We ran PET-MAD-S 1.6 (machine-learned potential) on a (1 1 0) slab of coloradoite (HgTe) (9.2 Å film) and found that its γ_surf is 0.19 J m-2.